Calculations on a sheet of ScSbSeTe₂ with RPBE (remark: doubtful) yield a VBM depth below vacuum of 5.7 eV.